crystal  space group  system  method  formation energy per atom [eV per atom]  measured
Au4BeCd3  I4/mmm  -  r2SCAN+rVV10  -0.03  -
Sn2OS3  #11  -  r2SCAN+rVV10  -0.79  -
NaFeSe2  #156  -  r2SCAN  -0.64  -
BaMo2O6  #2  -  r2SCAN  -2.47  -
AuSbTe3  R-3m  -  r2SCAN+rVV10  -0.06  -
Sc10Ti13N27  C2/m  -  r2SCAN  -1.81  -
Ag7Zn7Fe3GaO3F27  #143  -  r2SCAN  -2.09  -
ScZn3  R-3m  no spin  r2SCAN  -0.34  -
SrInAlO4  #148  -  r2SCAN  -2.68  -
Sr4S3  #123  -  r2SCAN  -2.11  -
PtSeO5  #143  -  r2SCAN+rVV10  -0.56  -
TiSnO2  #10  -  r2SCAN+U+rVV10  -2.43  -
AlTiS3  #141  -  r2SCAN+U+rVV10  -1.38  -
Pt2CrTiO6  #157  -  r2SCAN+U  -1.79  -
monoclinic molybdenum dioxide  #14  -  r2SCANh  -2.08  formation enthalpy -588.7 kJ/mol (298 K)
InAl2As3  #44  -  r2SCAN  -0.54  -